* orthorhombic yttrium magnesium aluminum sulfide YMgAlS₄ (Imma, #74): r²SCAN phonon cutoff frequency 457 cm⁻¹, highest zone-center longitudinal optical phonon frequency 457 cm⁻¹, average phonon frequency 231 cm⁻¹, ΘD from the first moment of the phonon DOS 443 K, largest gap in the phonon spectrum 33 cm⁻¹, ZPVE 43.0 meV per atom
* rhombohedral CdZnSeS (R3m, #160), holes: r²SCAN + SOC (remark: The undoped crystal's own electrons and holes change the coefficient by 10 μV/K or more up to 10¹⁸ per cm³ at 900 K, and the second set's often at heavier doping and lower temperature too. Those values hang on the gap, and on giving electrons and holes the same relaxation time. r2SCAN usually makes a gap too narrow. HSE06 gives these bands a gap of 1.49 eV) thermoelectric power (TEP) at 600 K with doping of 1e+18 per cubic centimetre 573 μV/K, thermoelectric power (TEP) at 600 K with doping of 1e+19 per cubic centimetre 378 μV/K, thermoelectric power (TEP) at 600 K with doping of 1e+20 per cubic centimetre 204 μV/K, thermoelectric power (TEP) at 600 K with doping of 1e+21 per cubic centimetre 88 μV/K